{"compound": "TiPd2Zn3", "space_group": "No. 99", "system": "Al-for-Zn substitution (next to 5 Pd, 1 Ti and 8 Zn), 1 out of 12", "method": "PBEsol+DMFT", "largest lasting moment of a d shell in the paramagnet [μB]": 0.480, "largest instantaneous moment of a d shell [μB]": 1.764}